First-principles data

Pt2Cu3Au (P4/mmm, No. 123) by r²SCAN -> states at the Fermi level per eV per atom of its element (Pt 5d) 0.50, states at the Fermi level per eV per atom of its element (Cu 3d) 0.21, states at the Fermi level per eV per atom of its element (Au 5d) 0.051
PbCuScSeS2 (Cmcm, No. 63) by HSE -> theoretical least direct gap 2.02 eV, theoretical band gap with spin-orbit coupling 1.25 eV, theoretical least direct gap with spin-orbit coupling 1.89 eV
Cu7Ag (Cmmm, No. 65) by r²SCAN -> mean interband ε2 from 800 to 2500 nm 3.9
CuHgCr4S8 (F-43m, No. 216) by r²SCAN -> interband ε2 (0.5 eV) 14, interband ε2 (0.75 eV) 2.8, interband ε2 (1 eV) 2.1, interband ε2 (1.25 eV) 2.9, interband ε2 (1.5 eV) 3.6, interband ε2 (2 eV) 6.6
Y(SeO3)Cl (Pnma, No. 62) by r2SCAN shifted to the HSE06 gap -> refractive index at long wavelengths 1.78, electronic permittivity 3.18, refractive index at 589 nm 1.81, birefringence at long wavelengths 0.093, birefringence at 589 nm 0.101, Abbe number 41
AgBi2RuO8 (Cmmm) by HSE -> theoretical band gap 0.00 eV
Sn3SbSe6 (P2_1/m, No. 11) by r2SCAN+rVV10 -> states at Fermi level with spin-orbit coupling 0.27 per eV per atom
Ca2NiFeO6 (C2/m, No. 12) by r2SCAN+U -> magnetisation 0.45 T, spin polarisation at Fermi level 86 %